{"formula": "AlAsB₂P₂", "sg": "Imm2", "case": "+1% equibiaxial strain in (100)", "xc": "PBEsol", "volume [Å³/atom]": 15}
{"formula": "LaFeF6", "sg": "Fm-3m", "case": "-0.8% biaxial strain in the (110) plane", "xc": "r²SCAN", "lowest optical phonon at the zone centre (negative if imaginary) [cm⁻¹]": -45.21}
{"formula": "GaSbSeTe₂", "sg": "Cm", "xc": "vdW-DF3-opt1", "density of states within about 0.4 eV of the Fermi level [states/eV per atom]": 0.265}
{"formula": "CdSeTeZn", "sg": "Pmm2", "case": "+3% equibiaxial strain in (001)", "xc": "Stillinger-Weber (force field)", "volume [Å³/atom]": 29}
{"formula": "c-zirconium(IV) nitride", "sg": "I4̄3d", "case": "(110) plane strained biaxially by +1%, remaining dimensions unchanged", "xc": "HSE06", "mean distance to the nearest neighbour [Å]": 2.202, "shortest distance from N to its first shell of neighbours [Å]": 2.202, "longest distance from N to its first shell of neighbours [Å]": 2.682}
{"formula": "CuLa₂", "sg": "I4/mcm", "xc": "HSEsol", "remark": "without LO-TO splitting", "highest zone-center phonon [cm-1]": 127}
{"formula": "InPd", "sg": "Pm-3m", "xc": "HSE06", "volume [Å³/atom]": 18}
{"formula": "AlBCu₂Se₄", "sg": "I4̄", "case": "uniaxially strained by -3% along [001]", "xc": "LDA", "theoretical smallest direct gap [eV]": 1.278}
{"formula": "GaBiS2", "sg": "P2/c", "xc": "PET-OMat-S (machine-learned potential)", "volume [Å³/atom]": 23}
{"formula": "Cs₃F₅KRb", "sg": "Cm", "xc": "HSE06", "shear modulus (Hill average) [GPa]": 11.72, "Young's modulus (Hill average) [GPa]": 30.21, "highest zone-centre vibration of the computed cell [cm⁻¹]": 218.6, "energy of mixing from RbK4F5 and RbCs4F5 in the C2/m structure [meV/atom]": 11.34, "Poisson's ratio (Hill average)": 0.288, "longitudinal speed of sound in a polycrystal [km/s]": 3.108}
{"formula": "O₆Pt₂Zr", "sg": "P3̄1m", "xc": "PBEsol", "remark": "without LO-TO splitting", "highest zone-center phonon [cm-1]": 735}
{"formula": "AlMnOs", "sg": "P4/nmm", "case": "uniaxially strained by -2% along [100]", "xc": "HSE06", "remark": "without LO-TO splitting", "highest zone-center phonon [cm-1]": 403}